HSE06@PBE gives orthorhombic Sn7ZnO8 in Pmm2, No. 25 (biaxially strained by -1.5% in the (001) plane) a calculated bandgap of 1.0 eV.
PBE predicts that NaLaHf2O6 in P4/mmm (at 6 GPa) (remark: doubtful) has a reciprocal of the direction-averaged inverse hole effective mass of 1.652 m_e.
PBEsol gives beta-Si3N4 (P63 starting geometry) an E − E(P63/m) of 0.00 meV per atom.
r2SCAN predicts that zinc-blende SiGe in F-43m has an average ε_∞ of 12.95.
MACE-MPA-0 (machine-learned potential) predicts that trigonal Fe4Ta2O9 in P-3c1, No. 165 (biaxially strained by +0.75% in the (0001) plane) has an elastic strain energy of 0.976 meV per atom and a ⟨σ_∥⟩ (tension positive) of 1.734 GPa.
PBEsol predicts that monoclinic Ti3SiO8 in P2/m, No. 10 has a reciprocal of the direction-averaged inverse hole effective mass of 1.994 m_e.
CHGNet 0.3.0+D3(BJ) (machine-learned potential) predicts that YIn2Al2N5 in Cm (+1% uniaxial strain along [010]) has an elastic strain energy of 0.374 meV per atom and a uniaxial tensile stress (negative in compression) of 0.942 GPa.
rSCAN predicts that monoclinic Pt2Ni2SiGe3 in Pm, No. 6 has an electronic DOS in a window of about ±0.2 eV centered on the Fermi energy of 0.297 states/eV per atom.
PET-OMat-S (machine-learned potential) predicts that α-PbO2-type SnO2 (uniaxially strained by -2.25% along [100], zero transverse strain) has an elastic strain energy of 4.686 meV per atom and a uniaxial tensile stress (negative in compression) of -5.452 GPa.
SCAN predicts that SnHfS2Se2 in P-3m1 (remark: doubtful: it includes the strain energy of another functional's geometry) has a formation energy per atom of -1.0 eV atom⁻¹.
LDA predicts that monoclinic CoNi3Si4 in Pm, No. 6 (biaxially strained by +2% in the (100) plane) has an electronic DOS in a window of about ±0.2 eV centered on the Fermi energy of 0.283 states/eV per atom.
SevenNet-0 (machine-learned potential) gives cubic K2NbSbO6 in Fm-3m, No. 225 (remark: without LO-TO splitting) a highest-frequency Γ mode without LO–TO splitting of 775 cm⁻¹.
PET-OMAD-S (machine-learned potential) gives B2NP in P3m1 an elastic modulus C44 of 157.3 GPa.
PBE predicts that monoclinic CuP2 in P21/c, No. 14 (applied [010]–[001] shear of +2.25%) has a mean nearest-neighbor separation of 2.229 Å, a minimum distance from P to its nearest neighbors of 2.205 Å and a largest P–ligand distance in the first coordination shell of 2.520 Å.
r2SCAN gives tetragonal CuAuSn in I4/mmm, No. 139 (remark: doubtful: it includes the strain energy of another functional's geometry) a formation energy per atom of -0.1 eV atom⁻¹.
PET-OMAD-S (machine-learned potential) gives trigonal Ta2TiMoC2 in P3m1, No. 156 a frequency of the lowest Γ-point optical mode (negative values denote imaginary frequencies) of 51.25 cm⁻¹.
r2SCAN gives orthorhombic TiRu3Al6 in Amm2, No. 38 a lattice parameter along the a axis of 4.354 Å, a unit-cell edge length b of 4.352 Å, a cell length c of 14.86 Å, a crystallographic density D_x of 6.048 g/cm3, a mean nearest-neighbor separation of 2.567 Å and a minimum distance from Ti to its nearest neighbors of 2.660 Å.
PBE predicts that PbAs2S4 in Pnma (at 1.5 GPa) has a largest As–ligand distance in the first coordination shell of 2.690 Å and a volume change of -6.207 %.
PBE+D3(BJ) gives MoSnSe4 in P-6m2 an electronic DOS in a window of about ±0.2 eV centered on the Fermi energy of 0.304 states/eV per atom.
PBE predicts that SnGe2Si3N8 in Pm (remark: doubtful: it includes the strain energy of another functional's geometry) has a formation energy per atom of -0.4 eV atom⁻¹.
PBE+D3(BJ) predicts that trigonal WMo3S3Se5 in P3m1, No. 156 (applied [0001]–[1-100] shear of +3%) has a calculated bandgap of 0.2 eV.
PBEsol gives trigonal Ga2AlP3 in P3m1, No. 156 a crystallographic density D_x of 3.554 g/cm3, a mean nearest-neighbor separation of 2.356 Å, a lattice parameter along the a axis of 3.852 Å, a cell length c of 9.431 Å and a ⟨d⟩ from the P site to its 4 NNs of 2.358 Å.
PBEsol predicts that Hg4CI4 in I4/mmm has a calculated bandgap of 0.0 eV.
PBE gives cubic Ba2HfTiO6 in Fm-3m, No. 225 a calculated E_g^dir of 2.476 eV.